We ran r2SCAN with spin–orbit coupling on free carriers (electrons) in Sr4SeS3 in P4/mmm and found that its Seebeck coefficient at 900 K and a carrier concentration of 1e+18 cm⁻³ is -637 μV/K, its Seebeck coefficient at 900 K and a carrier concentration of 1e+19 cm⁻³ is -439 μV/K, its Seebeck coefficient at 900 K and a carrier concentration of 1e+20 cm⁻³ is -246 μV/K and its Seebeck coefficient at 900 K and a carrier concentration of 1e+21 cm⁻³ is -83 μV/K.

When electrons in PbTeO3 in P41 is calculated with r2SCAN with spin–orbit coupling, the Seebeck coefficient at 900 K and a carrier concentration of 1e+18 cm⁻³ is -728 μV/K, the Seebeck coefficient at 900 K and a carrier concentration of 1e+19 cm⁻³ is -529 μV/K, the Seebeck coefficient at 900 K and a carrier concentration of 1e+20 cm⁻³ is -332 μV/K and the Seebeck coefficient at 900 K and a carrier concentration of 1e+21 cm⁻³ is -145 μV/K.

When free carriers (electrons) in Dy(OH)2Cl in P21/m is calculated with HSE06, the Seebeck coefficient at 900 K and a carrier concentration of 1e+18 cm⁻³ is -640 μV/K, the Seebeck coefficient at 900 K and a carrier concentration of 1e+19 cm⁻³ is -443 μV/K, the Seebeck coefficient at 900 K and a carrier concentration of 1e+20 cm⁻³ is -251 μV/K and the Seebeck coefficient at 900 K and a carrier concentration of 1e+21 cm⁻³ is -99 μV/K.

We ran HSE06 with spin–orbit coupling on valence-band holes in Mg2SiO4 in Cmc21 and found that its Seebeck coefficient at 900 K and a carrier concentration of 1e+18 cm⁻³ is 840 μV/K, its Seebeck coefficient at 900 K and a carrier concentration of 1e+19 cm⁻³ is 642 μV/K, its Seebeck coefficient at 900 K and a carrier concentration of 1e+20 cm⁻³ is 444 μV/K and its Seebeck coefficient at 900 K and a carrier concentration of 1e+21 cm⁻³ is 248 μV/K.

When free carriers (electrons) in TiFeRhAl in F-43m is calculated with HSE06 with spin–orbit coupling, the Seebeck coefficient at 900 K and a carrier concentration of 1e+18 cm⁻³ is -745 μV/K, the Seebeck coefficient at 900 K and a carrier concentration of 1e+19 cm⁻³ is -630 μV/K, the Seebeck coefficient at 900 K and a carrier concentration of 1e+20 cm⁻³ is -433 μV/K and the Seebeck coefficient at 900 K and a carrier concentration of 1e+21 cm⁻³ is -239 μV/K.

We ran HSE06 with spin–orbit coupling on valence-band holes in Sc2WO6 in P321 (remark: The holes are so heavy that they may hop rather than move in bands, which the calculation assumes) and found that its Seebeck coefficient at 900 K and a carrier concentration of 1e+18 cm⁻³ is 863 μV/K, its Seebeck coefficient at 900 K and a carrier concentration of 1e+19 cm⁻³ is 664 μV/K, its Seebeck coefficient at 900 K and a carrier concentration of 1e+20 cm⁻³ is 466 μV/K and its Seebeck coefficient at 900 K and a carrier concentration of 1e+21 cm⁻³ is 269 μV/K.

When valence-band holes in CuInSeS in Cc is calculated with r2SCAN with spin–orbit coupling (remark: The undoped crystal's own electrons and holes change the coefficient by 10 μV/K or more up to 10¹⁸ per cm³ at 300 K, up to 10¹⁹ at 600 K and up to 10²⁰ at 900 K, and the second set's often at heavier doping and lower temperature too. Those values, of which some even have their sign reversed, hang on the gap, and on giving electrons and holes the same relaxation time. r2SCAN usually makes a gap too narrow. HSE06 gives these bands a gap of 1.00 eV), the Seebeck coefficient at 900 K and a carrier concentration of 1e+18 cm⁻³ is -95 μV/K, the Seebeck coefficient at 900 K and a carrier concentration of 1e+19 cm⁻³ is 1 μV/K, the Seebeck coefficient at 900 K and a carrier concentration of 1e+20 cm⁻³ is 318 μV/K and the Seebeck coefficient at 900 K and a carrier concentration of 1e+21 cm⁻³ is 170 μV/K.

We ran HSE06 with spin–orbit coupling on valence-band holes in YOF in Pnma and found that its Seebeck coefficient at 900 K and a carrier concentration of 1e+18 cm⁻³ is 870 μV/K, its Seebeck coefficient at 900 K and a carrier concentration of 1e+19 cm⁻³ is 671 μV/K, its Seebeck coefficient at 900 K and a carrier concentration of 1e+20 cm⁻³ is 473 μV/K and its Seebeck coefficient at 900 K and a carrier concentration of 1e+21 cm⁻³ is 276 μV/K.

When valence-band holes in As2Te3O11 in P-1 is calculated with r2SCAN with spin–orbit coupling, the Seebeck coefficient at 900 K and a carrier concentration of 1e+18 cm⁻³ is 774 μV/K, the Seebeck coefficient at 900 K and a carrier concentration of 1e+19 cm⁻³ is 576 μV/K, the Seebeck coefficient at 900 K and a carrier concentration of 1e+20 cm⁻³ is 378 μV/K and the Seebeck coefficient at 900 K and a carrier concentration of 1e+21 cm⁻³ is 184 μV/K.

We ran r2SCAN with spin–orbit coupling on free carriers (electrons) in DyAgTe2 in P-421m (remark: The undoped crystal's own electrons and holes change the coefficient by 10 μV/K or more up to 10¹⁸ per cm³ at 900 K, and the second set's often at heavier doping and lower temperature too. Those values hang on the gap, and on giving electrons and holes the same relaxation time. r2SCAN usually makes a gap too narrow. In the DFT code and without spin-orbit coupling, HSE06 gives these bands a gap of 1.42 eV) and found that its Seebeck coefficient at 900 K and a carrier concentration of 1e+18 cm⁻³ is -629 μV/K, its Seebeck coefficient at 900 K and a carrier concentration of 1e+19 cm⁻³ is -473 μV/K, its Seebeck coefficient at 900 K and a carrier concentration of 1e+20 cm⁻³ is -284 μV/K and its Seebeck coefficient at 900 K and a carrier concentration of 1e+21 cm⁻³ is -130 μV/K.

When valence-band holes in Cd(OH)Cl in P63mc is calculated with HSE06 with spin–orbit coupling, the Seebeck coefficient at 900 K and a carrier concentration of 1e+18 cm⁻³ is 872 μV/K, the Seebeck coefficient at 900 K and a carrier concentration of 1e+19 cm⁻³ is 674 μV/K, the Seebeck coefficient at 900 K and a carrier concentration of 1e+20 cm⁻³ is 475 μV/K and the Seebeck coefficient at 900 K and a carrier concentration of 1e+21 cm⁻³ is 277 μV/K.

When valence-band holes in K2TiF6 in P-3m1 is calculated with r2SCAN with spin–orbit coupling (remark: The holes are so heavy that they may hop rather than move in bands, which the calculation assumes), the Seebeck coefficient at 900 K and a carrier concentration of 1e+18 cm⁻³ is 953 μV/K, the Seebeck coefficient at 900 K and a carrier concentration of 1e+19 cm⁻³ is 755 μV/K, the Seebeck coefficient at 900 K and a carrier concentration of 1e+20 cm⁻³ is 556 μV/K and the Seebeck coefficient at 900 K and a carrier concentration of 1e+21 cm⁻³ is 358 μV/K.